Compound	Space group	Theory	Tuned fraction of short-range exact exchange [%]	⟨r²⟩ − ⟨r⟩² of the Wannier function used for tuning [Å²]
Ca(OH)I	Pnma, No. 62	an optimally tuned hybrid (PBE-based)	47.1	2.50